{"formula": "C2HfN2Nb3", "sg": "#187", "case": "constrained to the TiNb3C2N2 lattice", "xc": "DFT (PBE)", "average nearest-neighbor distance [angstrom]": 2.194, "avg. NN distance at the Hf site (6 neighbors) [angstrom]": 2.210}